DFT results

formula  case  theory  remark  ¹⁷O quadrupolar coupling constant C_Q [MHz]  electric-field-gradient (EFG) asymmetry η
InGaZnO₄ in a low-density amorphous state at 5.53 g/cm³  O atom (bonded to 2 In and 2 Ga; 2.59 Å from the defect) at an O vacancy holding two H (charge 0; as two H on metals; the missing O was bonded to 2 In and 1 Zn; nearest metals In at 2.0 Å, Zn at 2.1 Å, In at 2.1 Å, Zn at 3.6 Å and Zn at 3.6 Å)  r2SCAN  such values missed their lab check; a learned potential made the glass  -2.68  0.88